Calculated properties

α-Al₂O₃ (0001), clean surface, reaction Al* + SiBr4(g) → [1 Si in Al's place, with 1 Br adsorbed]* + AlBr3(g) at a top Al atom (originally bonded to 3 O), surface area of 1.37 nm² per cell
functional: r2SCAN+rVV10
remark: not checked against measurements
energy of reaction for the conversion: -1.90 eV

pristine wurtzite ZnO(101̄0), reaction Zn* + BCl3(g) → [1 B in Zn's place, with 1 Cl adsorbed]* + ZnCl2(g) at a top Zn atom (originally bonded to 3 O), surface area of 1.34 nm² per cell
functional: RPBE//r2SCAN+rVV10
remark: not checked against measurements
energy of reaction for the conversion: -3.17 eV

bare beta-Ga₂O₃(010), reaction Ga* + TaCl5(g) → [1 Ta in Ga's place, with 2 Cl adsorbed]* + GaCl3(g) at a top Ga atom (originally bonded to 3 O), surface area of 1.37 nm² per cell
functional: ωB97M-V//r2SCAN+rVV10
remark: not checked against measurements; the surface is metastable, as it has a lower form
energy of reaction for the conversion: -4.63 eV

bare (100) facet of MgO, reaction Mg* + B(CH3)3(g) → [1 B in Mg's place, with 1 CH3 adsorbed]* + Mg(CH3)2(g) at a top Mg atom (originally bonded to 5 O), surface area of 1.41 nm² per cell
functional: RPBE//r2SCAN+rVV10
remark: not checked against measurements
energy of reaction for the conversion: 3.95 eV

clean rutile SnO₂(110) surface, reaction Sn* + 2 BCl3(g) → [2 B in Sn's place, with 2 Cl adsorbed]* + SnCl4(g) at a top Sn atom (originally bonded to 5 O), surface area of 1.29 nm² per cell
functional: ωB97M-V//r2SCAN+rVV10
remark: not checked against measurements; sensitive to the slab's thickness
energy of reaction for the conversion: -4.40 eV

clean a-HfO₂, reaction Hf* + TiF4(g) → [1 Ti in Hf's place]* + HfF4(g) at a top Hf atom (originally bonded to 5 O), surface area of 1.19 nm² per cell
functional: HSE06-D3(BJ)//r2SCAN+rVV10
remark: not checked against measurements; one patch of a glass that a learned potential made
energy of reaction for the conversion: 0.50 eV

Y₂O₃ (bixbyite), (111) surface, no adsorbates, reaction Y* + WCl6(g) → [1 W in Y's place, with 3 Cl adsorbed]* + YCl3(g) at a top Y atom (originally bonded to 5 O), surface area of 1.94 nm² per cell
functional: rev-vdW-DF2//r2SCAN+rVV10
remark: not checked against measurements
energy of reaction for the conversion: -6.67 eV

bare anatase TiO₂(101), reaction Ti* + 2 AlCl3(g) → [2 Al in Ti's place, with 2 Cl adsorbed]* + TiCl4(g) at a top Ti atom (originally bonded to 5 O), surface area of 1.55 nm² per cell
functional: rev-vdW-DF2//r2SCAN+rVV10
remark: not checked against measurements
energy of reaction for the conversion: -3.18 eV

In₂O₃ (bixbyite), (111) surface, no adsorbates, reaction In* + TiCl4(g) → [1 Ti in In's place, with 1 Cl adsorbed]* + InCl3(g) at a top In atom (originally bonded to 5 O), surface area of 1.78 nm² per cell
functional: RPBE//r2SCAN+rVV10
remark: not checked against measurements
energy of reaction for the conversion: -1.64 eV

pristine (0001) facet of h-La₂O₃, reaction La* + TiCl4(g) → [1 Ti in La's place, with 1 Cl adsorbed]* + LaCl3(g) at a top La atom (originally bonded to 6 O), surface area of 1.20 nm² per cell
functional: r2SCAN+rVV10
remark: not checked against measurements
energy of reaction for the conversion: -0.64 eV

bare (111) facet of Cu₂O, reaction Cu* + AlCl3(g) → [1 Al in Cu's place, with 2 Cl adsorbed]* + CuCl(g) at a top Cu atom (originally bonded to 1 O), surface area of 1.24 nm² per cell
functional: rev-vdW-DF2//r2SCAN+rVV10
remark: not checked against measurements; a state may be metastable
energy of reaction for the conversion: -1.04 eV

bare (111) facet of CuO, reaction Cu* + NbF5(g) → [1 Nb in Cu's place, with 3 F adsorbed]* + CuF2(g) at a top Cu atom (originally bonded to 3 O), surface area of 1.39 nm² per cell
functional: r2SCAN+rVV10
remark: not checked against measurements; r2SCAN+rVV10 distorts this crystal's cell
energy of reaction for the conversion: 0.93 eV

clean monoclinic ZrO₂(1̄11) surface, reaction Zr* + TaF5(g) → [1 Ta in Zr's place, with 1 F adsorbed]* + ZrF4(g) at a top Zr atom (originally bonded to 6 O), surface area of 1.33 nm² per cell
functional: r2SCAN+rVV10
remark: not checked against measurements
energy of reaction for the conversion: -0.67 eV